DFT results

fluorinated monoclinic HfO2(001) with 7.6 × 10¹⁴ bridging F atoms/cm², surface Hf atom (bonded to 4 O and 2 F, and to F of the adsorbate; 0.9 Å below the adsorbate-free surface's top heavy atom) beside reacted MoF6 (split into F5Mo (on Hf and O) and F (on Hf)), coverage 0.95 per nm² by PBEsol ΔSCF on r²SCAN+rVV10 geometries (remark: its lab check passed, but had no case like this; one of several forms of this termination; the surface is metastable, as it has a lower form; its calibration, in a metal, may not carry over; other products may be lower; less sure for a transition metal in a compound) => core-level Hf 4f7/2 binding energy (from the vacuum level of the adsorbate-free surface, calibrated to one measured line) 22.84 eV
Ge(100)-(2×1) with one OH and one H coadsorbed on each dimer in a non-alternating arrangement along the row, Hf atom (in C11H24HfN3; bonded to 3 N and 5 C, and to O of the surface) of reacted HfCp(NMe2)3 (turned into C11H24HfN3 (with H from the slab, on O)), coverage 0.78 per nm² by PBEsol ΔSCF on r²SCAN+rVV10 geometries (remark: its lab check passed, but had no case like this; its calibration, in a metal, may not carry over; other products may be lower; less sure for a transition metal in a compound) => core-level Hf 4f7/2 binding energy (from the vacuum level of the adsorbate-free surface, calibrated to one measured line) 19.85 eV